Na11CuSi12O12N12 (P1) by derived from HSE06, and from the study of self-trapping (r2SCAN+rVV10, with the carrier's self-interaction removed), with any spin-orbit correction => computed bandgap with any SOC correction, minus the depth of the hole polaron level 1.92 eV
Cu3Ta7O19 (copper tantalum oxide) (P63/m, no. 176) by r2SCAN => atomic volume 11.7 Å³ per atom